According to DFT (r2SCAN), CrRu₅Ga₄ in P4/mmm, tetragonal has an occupation n_4p per Ga atom of 2.0 and a centroid of the occupied Ga 4p PDOS (EF = 0) of -4.02 eV.